Computed values

crystal  system  functional  remark  quadrupole coupling constant C_Q of ¹¹⁵In [MHz]  quadrupole asymmetry parameter η
a-InGaZnO4 model prepared by cooling at 270 K/ps  In atom (bonded to 5 O at 2.05 to 2.22 Å), pristine structure from quench run 2  r2SCAN  such values missed their lab check, which had only other elements; a learned potential made the glass; the sign means little, as η is near 1  238  0.93